Computed values

Hf5Al (Cmmm) by r2SCAN => average net Bader charge per Hf atom 0.20 e, average net Bader charge per Al atom -0.99 e
SrPdPtGe2 (I-4m2) by r2SCAN => average net Bader charge per Sr atom 1.43 e, average net Bader charge per Pd atom -0.51 e, average net Bader charge per Pt atom -0.97 e, average net Bader charge per Ge atom 0.02 e
Ca2Ir3Ga9 (C2/c, no. 15) by r2SCAN => average net Bader charge per Ca atom 1.35 e, average net Bader charge per Ir atom -1.49 e, average net Bader charge per Ga atom 0.20 e
Pt6ZnIn (P4/mmm, no. 123) by r2SCAN => average net Bader charge per Pt atom -0.33 e, average net Bader charge per Zn atom 0.81 e, average net Bader charge per In atom 1.15 e
Sr2Ni3PdSb4 (P-4m2) by r2SCAN => average net Bader charge per Sr atom 1.40 e, average net Bader charge per Ni atom -0.34 e, average net Bader charge per Pd atom -0.63 e, average net Bader charge per Sb atom -0.29 e
Ni5Ga2Sb (I4/mmm, no. 139) by r2SCAN => average net Bader charge per Ni atom -0.18 e, average net Bader charge per Ga atom 0.31 e, average net Bader charge per Sb atom 0.25 e
orthorhombic perovskite NaMgH3 by r2SCAN => average net Bader charge per Na atom 0.86 e, average net Bader charge per Mg atom 1.66 e, average net Bader charge per H atom -0.84 e
GaSnTaO6 (P-31c, no. 163) by r2SCAN => average net Bader charge per Ga atom 2.02 e, average net Bader charge per Sn atom 2.65 e, average net Bader charge per Ta atom 3.04 e, average net Bader charge per O atom -1.29 e
FrCuGaF6 (Imma, no. 74) by r2SCAN => average net Bader charge per Fr atom 0.96 e, average net Bader charge per Cu atom 1.46 e, average net Bader charge per Ga atom 2.21 e, average net Bader charge per F atom -0.77 e
AgTi2Te4 (P-1) by r2SCAN+rVV10 => average net Bader charge per Ag atom 0.22 e, average net Bader charge per Ti atom 1.45 e, average net Bader charge per Te atom -0.78 e
K6BrF5 (C2/m, no. 12) by r2SCAN => average net Bader charge per K atom 0.86 e, average net Bader charge per Br atom -0.79 e, average net Bader charge per F atom -0.88 e
C18H6Mg3O12 (R-3, no. 148) by r2SCAN+rVV10 => average net Bader charge per Mg atom 1.79 e, average net Bader charge per H atom 0.11 e, average net Bader charge per C atom 0.57 e, average net Bader charge per O atom -1.36 e